Task: estimate the r2SCAN+rVV10 result for C14H10O2N2Br2 (P-1, no. 2).
Answer: density of states effective mass for electrons 4.8 m₀, Nc at 300 K 2.7e+20 per cm³, energy difference between the first and second conduction bands 1.34 eV, valence-band hole effective mass 1.4 m₀, mdh* 3.2 m₀ and effective valence band density of states (300 K) 1.4e+20 per cm³

Q: What does DFT (r2SCAN) give for ordered Mg2Sn0.5Ge0.5 (R-3m, no. 166)?
A: The density of states effective mass for electrons is 0.60 m₀, the Nc at 300 K is 1.2e+19 per cm³, the energy difference between the first and second conduction bands is 0.18 eV, the valence-band hole effective mass is 0.30 m₀, the mdh* is 0.89 m₀ and the effective valence band density of states (300 K) is 2.1e+19 per cm³.

Task: estimate the r2SCAN+U+rVV10 result for molybdenum oxide tribromide (MoOBr3) (P21/c, no. 14).
Answer: density of states effective mass for electrons 5.3 m₀, Nc at 300 K 3e+20 per cm³, gap to the next-higher conduction band in the same spin channel 0.07 eV, valence-band hole effective mass 4.8 m₀, mdh* 11 m₀ and effective valence band density of states (300 K) 8.6e+20 per cm³

Q: What does r2SCAN+rVV10 give for Rb3YPu2Te6 (C2/m)?
A: The density of states effective mass for electrons is 12 m₀, the Nc at 300 K is 1.1e+21 per cm³, the gap to the next-higher conduction band in the same spin channel is 0.01 eV, the valence-band hole effective mass is 0.79 m₀, the mdh* is 0.99 m₀ and the effective valence band density of states (300 K) is 2.5e+19 per cm³.

Q: What does r2SCAN+rVV10 give for C8H8Cl4N4Zn (Cmcm)?
A: The density of states effective mass for electrons is 8.1 m₀, the Nc at 300 K is 5.8e+20 per cm³, the energy difference between the first and second conduction bands is 0.11 eV, the valence-band hole effective mass is 2.7 m₀, the mdh* is 3.3 m₀ and the effective valence band density of states (300 K) is 1.5e+20 per cm³.

Q: What does r2SCAN+rVV10 give for C6H6AgLiN4 (P21/c, no. 14)?
A: The density of states effective mass for electrons is 2.4 m₀, the Nc at 300 K is 9.2e+19 per cm³, the energy difference between the first and second conduction bands is 0.00 eV, the valence-band hole effective mass is 2.5 m₀, the mdh* is 5.5 m₀ and the effective valence band density of states (300 K) is 3.3e+20 per cm³.

Q: What does r2SCAN+rVV10 give for potassium tetrabromoindate (KInBr4) (Pnna, no. 52)?
A: The density of states effective mass for electrons is 0.45 m₀, the Nc at 300 K is 7.5e+18 per cm³, the energy difference between the first and second conduction bands is 0.26 eV, the valence-band hole effective mass is 6.4 m₀, the mdh* is 6.5 m₀ and the effective valence band density of states (300 K) is 4.2e+20 per cm³.

Q: What does r2SCAN+rVV10 give for the lead palladium chloride PbPdCl4 (I-4m2, no. 119)?
A: The density of states effective mass for electrons is 2.4 m₀, the Nc at 300 K is 9.1e+19 per cm³, the energy difference between the first and second conduction bands is 1.81 eV, the valence-band hole effective mass is 1.1 m₀, the mdh* is 0.79 m₀ and the effective valence band density of states (300 K) is 1.8e+19 per cm³.

Task: estimate the r2SCAN+rVV10 result for C6H8O6U (P-1, no. 2).
Answer: density of states effective mass for electrons 34 m₀, Nc at 300 K 5e+21 per cm³, energy difference between the first and second conduction bands 0.05 eV, valence-band hole effective mass 22 m₀, mdh* 16 m₀ and effective valence band density of states (300 K) 1.5e+21 per cm³

Task: estimate the r2SCAN+rVV10 result for K2TiSb2Se6 (C2/m).
Answer: density of states effective mass for electrons 8.6 m₀, Nc at 300 K 6.3e+20 per cm³, energy difference between the first and second conduction bands 0.02 eV, valence-band hole effective mass 0.23 m₀, mdh* 0.88 m₀ and effective valence band density of states (300 K) 2.1e+19 per cm³

Task: estimate the DFT (r2SCAN) result for the cadmium uranium osmium oxide Cd2UOsO8 (Cmmm, no. 65).
Answer: density of states effective mass for electrons 4.4 m₀, Nc at 300 K 2.3e+20 per cm³, energy difference between the first and second conduction bands 0.15 eV, valence-band hole effective mass 2.2 m₀, mdh* 3.2 m₀ and effective valence band density of states (300 K) 1.5e+20 per cm³

Task: estimate the r2SCAN+U result for the thallium cobalt iron fluoride TlCoFeF6 (P-1, no. 2).
Answer: density of states effective mass for electrons 36 m₀, Nc at 300 K 5.3e+21 per cm³, gap to the next-higher conduction band in the same spin channel 0.02 eV, spin splitting between the conduction band edges 0.00 eV, valence-band hole effective mass 12 m₀ and mdh* 11 m₀

Q: What does r2SCAN+rVV10 give for La2H2ICl3 (P3m1, no. 156)?
A: The density of states effective mass for electrons is 6.5 m₀, the Nc at 300 K is 4.2e+20 per cm³, the energy difference between the first and second conduction bands is 0.09 eV, the valence-band hole effective mass is 3.0 m₀, the mdh* is 6.7 m₀ and the effective valence band density of states (300 K) is 4.4e+20 per cm³.

Q: What does DFT (r2SCAN) give for the rubidium thulium beryllium sulfide RbTmBeS3 (Cmcm, no. 63)?
A: The density of states effective mass for electrons is 0.74 m₀, the Nc at 300 K is 1.6e+19 per cm³, the energy difference between the first and second conduction bands is 0.40 eV, the valence-band hole effective mass is 0.88 m₀, the mdh* is 1.8 m₀ and the effective valence band density of states (300 K) is 5.9e+19 per cm³.

Task: estimate the r2SCAN+rVV10 result for the rubidium lithium hafnium selenide RbLiHfSe3 (Cmcm, no. 63).
Answer: density of states effective mass for electrons 2.1 m₀, Nc at 300 K 7.6e+19 per cm³, energy difference between the first and second conduction bands 0.06 eV, valence-band hole effective mass 0.44 m₀, mdh* 0.70 m₀ and effective valence band density of states (300 K) 1.5e+19 per cm³

Q: What does r2SCAN+rVV10 give for the cesium rubidium cadmium bromide Cs3Rb3CdBr8 (R-3m, no. 166)?
A: The density of states effective mass for electrons is 0.52 m₀, the Nc at 300 K is 9.4e+18 per cm³, the energy difference between the first and second conduction bands is 1.59 eV, the valence-band hole effective mass is 27 m₀, the mdh* is 21 m₀ and the effective valence band density of states (300 K) is 2.5e+21 per cm³.

Q: What does r2SCAN+U give for the rubidium thallium cobalt fluoride Rb2TlCo2F7 (Imm2, no. 44)?
A: The density of states effective mass for electrons is 37 m₀, the Nc at 300 K is 5.8e+21 per cm³, the gap to the next-higher conduction band in the same spin channel is 0.00 eV, the valence-band hole effective mass is 36 m₀, the mdh* is 31 m₀ and the effective valence band density of states (300 K) is 4.2e+21 per cm³.

Task: estimate the r2SCAN+U+rVV10 result for Co4(C2O4)(PO4)2·2H2O (P21/c, no. 14).
Answer: density of states effective mass for electrons 9.7 m₀, Nc at 300 K 7.6e+20 per cm³, gap to the next-higher conduction band in the same spin channel 0.00 eV, valence-band hole effective mass 11 m₀, mdh* 9.7 m₀ and effective valence band density of states (300 K) 7.6e+20 per cm³

Task: estimate the DFT (r2SCAN) result for cesium strontium trifluoride (CsSrF3) (R-3c, no. 167).
Answer: density of states effective mass for electrons 0.47 m₀, Nc at 300 K 8.1e+18 per cm³, energy difference between the first and second conduction bands 1.28 eV, valence-band hole effective mass 6.8 m₀, mdh* 36 m₀ and effective valence band density of states (300 K) 5.5e+21 per cm³

Task: estimate the DFT (r2SCAN) result for K3Eu(BO3)2 (Pnnm, no. 58).
Answer: density of states effective mass for electrons 4.6 m₀, Nc at 300 K 2.5e+20 per cm³, gap to the next-higher conduction band in the same spin channel 0.00 eV, spin splitting between the conduction band edges 3.29 eV, valence-band hole effective mass 2.2 m₀ and mdh* 2.2 m₀

Q: What does r2SCAN+rVV10 give for C6H8N2O4 (P21/c, no. 14)?
A: The density of states effective mass for electrons is 8.2 m₀, the Nc at 300 K is 5.9e+20 per cm³, the energy difference between the first and second conduction bands is 0.00 eV, the valence-band hole effective mass is 8.9 m₀, the mdh* is 14 m₀ and the effective valence band density of states (300 K) is 1.3e+21 per cm³.

Task: estimate the r2SCAN+rVV10 result for CsAsP2Se7 (C2, no. 5).
Answer: density of states effective mass for electrons 0.59 m₀, Nc at 300 K 1.1e+19 per cm³, energy difference between the first and second conduction bands 0.60 eV, valence-band hole effective mass 1.7 m₀, mdh* 3.7 m₀ and effective valence band density of states (300 K) 1.8e+20 per cm³

Q: What does r2SCAN+rVV10 give for the cesium potassium mercury antimonide Cs2K2HgSb2 (R-3m, no. 166)?
A: The density of states effective mass for electrons is 0.30 m₀, the Nc at 300 K is 4.2e+18 per cm³, the energy difference between the first and second conduction bands is 1.13 eV, the valence-band hole effective mass is 1.5 m₀, the mdh* is 3.7 m₀ and the effective valence band density of states (300 K) is 1.8e+20 per cm³.

Q: What does r2SCAN+rVV10 give for C11H18Cl3N2NbO2 (P-1, no. 2)?
A: The density of states effective mass for electrons is 16 m₀, the Nc at 300 K is 1.6e+21 per cm³, the energy difference between the first and second conduction bands is 0.04 eV, the valence-band hole effective mass is 10 m₀, the mdh* is 11 m₀ and the effective valence band density of states (300 K) is 8.7e+20 per cm³.

Q: What does DFT (r2SCAN) give for NaV2AsO8 (C2/m, no. 12)?
A: The density of states effective mass for electrons is 12 m₀, the Nc at 300 K is 9.8e+20 per cm³, the energy difference between the first and second conduction bands is 0.55 eV, the valence-band hole effective mass is 2.2 m₀, the mdh* is 3.7 m₀ and the effective valence band density of states (300 K) is 1.8e+20 per cm³.

Q: What does DFT (r2SCAN) give for HfH2Se (R3m, no. 160)?
A: The density of states effective mass for electrons is 2.1 m₀, the Nc at 300 K is 7.5e+19 per cm³, the energy difference between the first and second conduction bands is 0.00 eV, the valence-band hole effective mass is 0.59 m₀, the mdh* is 1.7 m₀ and the effective valence band density of states (300 K) is 5.7e+19 per cm³.

Q: What does DFT (r2SCAN) give for AuRhSe2 (R-3m)?
A: The density of states effective mass for electrons is 0.99 m₀, the Nc at 300 K is 2.5e+19 per cm³, the energy difference between the first and second conduction bands is 2.21 eV, the valence-band hole effective mass is 0.97 m₀, the mdh* is 3.4 m₀ and the effective valence band density of states (300 K) is 1.6e+20 per cm³.

Q: What does DFT (r2SCAN) give for Tl2AgAl3F12 (R-3m)?
A: The density of states effective mass for electrons is 4.9 m₀, the Nc at 300 K is 2.8e+20 per cm³, the energy difference between the first and second conduction bands is 0.74 eV, the mdh* is 40 m₀, the effective valence band density of states (300 K) is 6.3e+21 per cm³ and the energy offset between the first and second valence bands is 0.00 eV.

Task: estimate the r2SCAN+rVV10 result for C12H19NO6 (P21).
Answer: density of states effective mass for electrons 5.1 m₀, Nc at 300 K 2.9e+20 per cm³, energy difference between the first and second conduction bands 0.24 eV, valence-band hole effective mass 4.1 m₀, mdh* 5.3 m₀ and effective valence band density of states (300 K) 3.1e+20 per cm³

Q: What does DFT (r2SCAN) give for Cu2SiO3 (Imm2)?
A: The density of states effective mass for electrons is 0.62 m₀, the Nc at 300 K is 1.2e+19 per cm³, the energy difference between the first and second conduction bands is 2.46 eV, the valence-band hole effective mass is 5.1 m₀, the mdh* is 5.5 m₀ and the effective valence band density of states (300 K) is 3.2e+20 per cm³.

Q: What does DFT (r2SCAN) give for the lead copper fluoride PbCuF6 (P-1, no. 2)?
A: The density of states effective mass for electrons is 1.7 m₀, the Nc at 300 K is 5.3e+19 per cm³, the gap to the next-higher conduction band in the same spin channel is 1.75 eV, the spin splitting between the conduction band edges is 0.18 eV, the valence-band hole effective mass is 5.2 m₀ and the mdh* is 4.2 m₀.

Task: estimate the DFT (r2SCAN) result for Ca3Cu3(PO4)4 (P21/c, no. 14).
Answer: density of states effective mass for electrons 12 m₀, Nc at 300 K 1.1e+21 per cm³, gap to the next-higher conduction band in the same spin channel 0.00 eV, spin splitting between the conduction band edges 0.03 eV, valence-band hole effective mass 4.6 m₀ and mdh* 5.8 m₀